(Li, Si) co-doped layered hexagonal AlN with 8.33% Li and 16.7% Si on the cation sites, layers held flat, stress-free, one quasi-random Al36Si8Li4N48 cell | HSE06 on r²SCAN+rVV10 geometries (remark: not checked against measurements) | energy relative to the wurtzite-type (B4) structure 254.6 meV per formula unit
NaCl-type AlN with magnesium substituting for 6.25% of the cations and charge-balancing vacancies at 2.08% of the nitrogen positions, stress-free, one quasi-random Al45Mg3N47 cell | DFT-PBEsol (remark: the same calculation in r2SCAN+rVV10 missed its lab check) | energy relative to the wurtzite-type (B4) structure 145.9 meV per formula unit
sphalerite-type ZnO with Li and Al occupying 16.7% and 16.7% of the cation sublattice, respectively, stress-free, one quasi-random Zn32Li8Al8O48 cell | r²SCAN+rVV10 (remark: not checked against measurements) | energy relative to the wurtzite-type (B4) structure -4.7 meV per formula unit
zinc blende ZnO with Na on 25% of the cation sites and Al on 25% of the cation sites, stress-free, one quasi-random Zn24Na12Al12O48 cell | DFT-PBEsol (remark: not checked against measurements) | energy relative to the wurtzite-type (B4) structure 27.7 meV per formula unit
rocksalt AlN co-doped with 2.08% Si on the cation sublattice and 2.08% C on the anion sublattice, stress-free, one quasi-random Al47SiCN47 cell | r²SCAN+rVV10 (remark: this method missed its lab check) | energy relative to the wurtzite-type (B4) structure 328.3 meV per formula unit
rock salt AlN with P on 8.33% of the anion sites, stress-free, Al48P4N44 cell | HSE06 on r²SCAN+rVV10 geometries (remark: the same calculation in r2SCAN+rVV10 missed its lab check) | energy relative to the wurtzite-type (B4) structure 436.5 meV per formula unit
halite-type Zn<sub>0.67</sub>Mg<sub>0.33</sub>O with calcium replacing 16.7% of the host cations, stress-free, one quasi-random Zn24Mg16Ca8O48 cell | DFT-PBEsol (remark: the same calculation in r2SCAN+rVV10 missed its lab check) | energy relative to the wurtzite-type (B4) structure 6.5 meV per formula unit
rocksalt-structured AlN with 2.08% of its cation sites taken by Li and 4.17% by Hf, stress-free, one quasi-random Al45Hf2LiN48 cell | DFT (LDA) (remark: the same calculation in r2SCAN+rVV10 missed its lab check) | energy relative to the wurtzite-type (B4) structure 157.7 meV per formula unit
zinc blende Al0.67Sc0.33N with C on 4.17% of the anion sites and O on 4.17% of the anion sites, stress-free, one quasi-random Al32Sc16C2N44O2 cell | DFT-PBEsol (remark: not checked against measurements) | energy relative to the wurtzite-type (B4) structure 116.3 meV per formula unit
layered hexagonal AlN alloyed with Sb (4.17% of the cation sublattice), flat layers imposed, stress-free, one quasi-random Al46Sb2N48 cell | DFT (LDA) (remark: not checked against measurements) | energy relative to the wurtzite-type (B4) structure 231.6 meV per formula unit
rocksalt-structured Al<sub>0.67</sub>Sc<sub>0.33</sub>N with 4.17% of its cation sites taken by Mg and 4.17% by Ti, stress-free, one quasi-random Al28Sc16Ti2Mg2N48 cell | DFT-PBEsol (remark: the same calculation in r2SCAN+rVV10 missed its lab check) | energy relative to the wurtzite-type (B4) structure -7.7 meV per formula unit
layered hexagonal (held flat) ZnS with Cd on 4.17% of the cation sites, stress-free, one quasi-random Zn46Cd2S48 cell | DFT-PBEsol (remark: not checked against measurements) | energy relative to the wurtzite-type (B4) structure 334.7 meV per formula unit
rocksalt-structured AlN with 12.5% of its cation sites taken by Li and 12.5% by Ta, stress-free, one quasi-random Al36Li6Ta6N48 cell | DFT-PBEsol (remark: the same calculation in r2SCAN+rVV10 missed its lab check) | energy relative to the wurtzite-type (B4) structure -62.3 meV per formula unit
sphalerite-type BeO with Zn occupying 4.17% of the cation sublattice, stress-free, one quasi-random Be46Zn2O48 cell | DFT-PBEsol (remark: not checked against measurements) | energy relative to the wurtzite-type (B4) structure 12.1 meV per formula unit
rock salt GaN with Ca on 4.17% of the cation sites and Sn on 4.17% of the cation sites, stress-free, one quasi-random Ga44Ca2Sn2N48 cell | DFT (LDA) (remark: the same calculation in r2SCAN+rVV10 missed its lab check) | energy relative to the wurtzite-type (B4) structure 764.7 meV per formula unit
(Be, Sn) co-doped layered hexagonal AlN with 8.33% Be and 8.33% Sn on the cation sites, layers held flat, stress-free, one quasi-random Al40Be4Sn4N48 cell | DFT (LDA) (remark: not checked against measurements) | energy relative to the wurtzite-type (B4) structure 226.2 meV per formula unit
halite-type Zn<sub>0.67</sub>Mg<sub>0.33</sub>O with strontium replacing 16.7% of the host cations, stress-free, one quasi-random Zn24Mg16Sr8O48 cell | r²SCAN+rVV10 (remark: this method missed its lab check) | energy relative to the wurtzite-type (B4) structure 35.1 meV per formula unit
rocksalt-structured AlN with 16.7% of its cation sites taken by Ca and 16.7% by Ge, stress-free, one quasi-random Al32Ca8Ge8N48 cell | HSE06 on r²SCAN+rVV10 geometries (remark: the same calculation in r2SCAN+rVV10 missed its lab check) | energy relative to the wurtzite-type (B4) structure 444.3 meV per formula unit
layered hexagonal (held flat) AlN with Be on 25% of the cation sites and Si on 25% of the cation sites, stress-free, one quasi-random Al24Be12Si12N48 cell | r²SCAN+rVV10 (remark: not checked against measurements) | energy relative to the wurtzite-type (B4) structure 366.6 meV per formula unit
rocksalt-structured GaN with 8.33% of its cation sites taken by Li and 16.7% by Zr, stress-free, one quasi-random Ga36Zr8Li4N48 cell | r²SCAN+rVV10 (remark: this method missed its lab check) | energy relative to the wurtzite-type (B4) structure 470.1 meV per formula unit
sphalerite-type ZnO with Li and Al occupying 8.33% and 8.33% of the cation sublattice, respectively, stress-free, one quasi-random Zn40Li4Al4O48 cell | HSE06 on r²SCAN+rVV10 geometries (remark: not checked against measurements) | energy relative to the wurtzite-type (B4) structure 2.4 meV per formula unit
sphalerite-type AlN with Sr and Zr occupying 4.17% and 4.17% of the cation sublattice, respectively, stress-free, one quasi-random Al44Sr2Zr2N48 cell | DFT (LDA) (remark: not checked against measurements) | energy relative to the wurtzite-type (B4) structure 70.5 meV per formula unit
rock salt ZnO with Co on 4.17% of the cation sites, stress-free, one quasi-random Zn46Co2O48 cell | DFT-r2SCAN (remark: the same calculation in r2SCAN+rVV10 missed its lab check; a structure has almost no gap, so the k-mesh may be too coarse) | energy relative to the wurtzite-type (B4) structure 199.4 meV per formula unit
Hf-doped zinc-blende ZnO (2.08% of cation sites) with 2.08% compensating cation vacancies, stress-free, one quasi-random Zn46HfO48 cell | HSE06 on r²SCAN+rVV10 geometries (remark: not checked against measurements) | energy relative to the wurtzite-type (B4) structure 32.0 meV per formula unit
(Ca, Sn) co-doped layered hexagonal GaN with 16.7% Ca and 16.7% Sn on the cation sites, layers held flat, stress-free, one quasi-random Ga32Ca8Sn8N48 cell | DFT (LDA) (remark: not checked against measurements) | energy relative to the wurtzite-type (B4) structure 300.9 meV per formula unit
sphalerite-type AlN with Li and V occupying 12.5% and 12.5% of the cation sublattice, respectively, stress-free, one quasi-random Al36Li6V6N48 cell | r²SCAN+rVV10 (remark: not checked against measurements; a structure wasn't relaxed in its final electronic state; a structure has almost no gap, so the k-mesh may be too coarse; sensitive to the k-mesh or electronic state) | energy relative to the wurtzite-type (B4) structure -23.3 meV per formula unit
sphalerite-type GaN with Cr occupying 16.7% of the cation sublattice, stress-free, one quasi-random Ga40Cr8N48 cell | DFT-PBEsol (remark: not checked against measurements; a structure has almost no gap, so the k-mesh may be too coarse) | energy relative to the wurtzite-type (B4) structure -14.3 meV per formula unit
P-doped layered hexagonal GaN, held flat, with P on 4.17% of anion sites, stress-free, Ga48P2N46 cell | r²SCAN+rVV10 (remark: not checked against measurements) | energy relative to the wurtzite-type (B4) structure 510.5 meV per formula unit
layered hexagonal (held flat) AlN with In on 4.17% of the cation sites and Gd on 4.17% of the cation sites, stress-free, one quasi-random Al44In2Gd2N48 cell | HSE06 on r²SCAN+rVV10 geometries (remark: not checked against measurements) | energy relative to the wurtzite-type (B4) structure 246.3 meV per formula unit
(Li, Si) co-doped layered hexagonal AlN with 12.5% Li and 25% Si on the cation sites, layers held flat, stress-free, one quasi-random Al30Si12Li6N48 cell | r²SCAN+rVV10 (remark: not checked against measurements) | energy relative to the wurtzite-type (B4) structure 226.2 meV per formula unit
layered hexagonal (held flat) Al0.75Sc0.25N with Ca on 8.33% of the cation sites and Zr on 8.33% of the cation sites, stress-free, one quasi-random Al28Sc12Zr4Ca4N48 cell | DFT-r2SCAN (remark: not checked against measurements) | energy relative to the wurtzite-type (B4) structure 90.5 meV per formula unit
layered hexagonal (held flat) ZnS with Cd on 33.3% of the cation sites, stress-free, one quasi-random Zn32Cd16S48 cell | r²SCAN+rVV10 (remark: not checked against measurements) | energy relative to the wurtzite-type (B4) structure 288.9 meV per formula unit